CdCl2 in R-3m, sheet, 2 layers by r²SCAN+D3(BJ) -> E_vac − E_VBM 8.35 eV
rubidium tetrachlorochromate(II) (Rb2CrCl4) in I4/mmm, (100) facet, d_slab = 9.9 Å by HSE06 -> E_vac − E_VBM 3.61 eV
CsLi2BiBr6 in R-3, (11-20) surface, 10.4 Å film by PBEsol -> E_vac − E_VBM 6.64 eV
Rb3AuSn4 in Pmmn, (100) facet, d_slab = 7.1 Å by HSE06 -> E_vac − E_VBM 3.21 eV